Simulation summary

According to HSE06, orthorhombic Ca1 Ga1 Lu1 O4 (Pnma) has a calculated band gap of 5.17 eV.

According to r2SCAN, monoclinic Ca2 Ge1 Zn1 (P2₁/m) has a calculated band gap of 0.00 eV.

According to HSE06, MgIrO4 (Pnc2) has a calculated band gap of 0.64 eV.

According to HSE06, monoclinic Pu1 Sc2 Se6 Tl3 (C2/m) has a calculated band gap of 1.50 eV.

At the r2SCAN+rVV10 level, monoclinic C₂₃H₃₈N₂O (C2) shows a calculated band gap of 4.63 eV.

At the HSE06 level, Sc2(SeO3)3 (P63/m) shows a calculated band gap of 5.71 eV.

At the r2SCAN+rVV10 level, monoclinic La2 Sc1 Te4 Y1 (P2/m) shows a calculated band gap of 0.00 eV.

According to HSE06, RbTaI6 (F-43m) has a calculated band gap of 1.58 eV.

According to HSE06, monoclinic Fe3 O16 P2 (C2/m) has a calculated band gap of 0.00 eV.

According to HSE06, Sc4SiSeS2 (P2/m) has a calculated band gap of 0.00 eV.

According to HSE06, La4BiTeS2 (Imma) has a calculated band gap of 0.00 eV.

According to HSE06, C18H20O (P-1) has a calculated band gap of 3.89 eV.

At the r2SCAN level, monoclinic Al1 Sc5 (Cm) shows a calculated band gap of 0.00 eV.

At the r2SCAN level, monoclinic Au5 Cs6 H1 (C2/m) shows a calculated band gap of 2.01 eV.

According to r2SCAN, orthorhombic Co1 Si1 Zr2 (Amm2) has a calculated band gap of 0.00 eV.

At the r2SCAN+rVV10 level, tetragonal Ba1 Bi1 Ca1 (I4/mmm) shows a calculated band gap of 0.00 eV.

At the HSE06 level, hambergite (Be₂(BO₃)(OH)) shows a calculated band gap of 7.78 eV.

At the HSE06 level, triclinic C₁₄H₇F₄NO (P1̄) shows a calculated band gap of 2.80 eV.

According to HSE06, monoclinic Cs2 La2 Se6 Zr1 (C2/m) has a calculated band gap of 2.52 eV.

At the HSE06 level, TlMnCrCl6 (P312) shows a calculated band gap of 2.74 eV.

At the r2SCAN level, tetragonal Mn2 P2 Zr1 (I4/mmm) shows a calculated band gap of 0.00 eV.

At the HSE06 level, cubic La2 O7 Pa2 (Fd3̄m) shows a calculated band gap of 1.04 eV.

According to HSE06, tetragonal H4 Hf1 Pu1 (P4/mmm) has a calculated band gap of 0.00 eV.

According to HSE06, rhombohedral Bi3 K3 Se8 U1 (R3̄m) has a calculated band gap of 2.10 eV.